Compound & Space group & Case & Functional & Density of states N(E) averaged over approximately E$_F$ ± 0.4 eV [states/eV per atom] \\
\hline
TaNb$_2$W$_2$Mo & Amm2 & neutral Nb vacancy (14-fold site), simulation box of 24 atoms & TM & 0.789 \\
YPtAu$_2$ & I-4m2 & neutral Pt vacancy, simulation box of 36 atoms & HSE06 hybrid DFT & 0.286 \\
Y$_6$SbTe$_3$S$_2$ & C2/m & - & HISS & 0.342 \\
Zr$_6$VTe$_2$ & P-62m & Te-site Br, Br doping level: 16.7% & r²SCAN+SOC & 0.850 \\
La$_2$Ta$_4$Si$_3$GeC$_2$ & I4mm & - & r²SCAN-L & 0.532 \\
SrCuO$_2$ & Cmcm & Cu-site Zn, site fraction 1/8 & HSE06 hybrid DFT & 0.165 \\
Cd5HgO6 & C2/m & Au substituting for Cd (site 2 of 3), 1 in 15 & r²SCAN+SOC & 0.079 \\
IrBiO4 & P21/c & - & r2SCAN meta-GGA & 0.538 \\
BaCu$_2$In & R-3m & neutral interstitial O atom, simulation box of 32 atoms & r2SCAN meta-GGA & 0.466 \\
Zr$_5$SnSb$_2$ & C2/c & neutral interstitial H atom, simulation box of 32 atoms & r²SCAN+SOC & 0.694 \\
VCo$_3$ & Pm-3m & - & DFT (PBEsol) & 1.014 \\
ZrTa2WC4 & I-4m2 & neutral Zr vacancy, 32-atom cell & optPBE-vdW & 0.279 \\